Calculated properties

* Ga4InAl2N7 [R3m]: DFT (PBEsol) Voigt–Reuss–Hill shear modulus 149.1 GPa, E_Hill 368.0 GPa, stiffness matrix element C11 468.3 GPa, stiffness matrix element C12 132.9 GPa, stiffness matrix element C13 87.59 GPa